At the DFT (r2SCAN) level, Li2ZnGa3 (space group R-3m) shows a calculated band gap E_g of 0.00 eV.
At the an optimally tuned hybrid with spin-orbit coupling level, RbBiOSe (space group P4/nmm, #129) shows a calculated band gap E_g of 1.00 eV.
At the hybrid DFT (HSE06) level, the mercury chloride HgCl4 (space group I4/m, #87) shows a calculated band gap E_g of 0.97 eV.
According to hybrid DFT (HSE06), InAlSiS4 (space group I222, #23) has a calculated band gap E_g of 3.29 eV.